First-principles data

| Crystal | Space group | Case | Theory | Result | measured |
|---|---|---|---|---|---|
| Ga3Ge2 | R-3m, No. 166 | - | DFT (PBE) | lattice parameter along the a axis 3.009 angstrom; lattice constant c 36.63 angstrom | - |
| wurtzite ZnS | P63mc, No. 186 | (11-20) surface plane, 5.8-Å-thick slab | DFT (PBE) | electron affinity χ 3.51 eV | ZnS (zincblende, F-43m): electron affinity = 3.9 eV |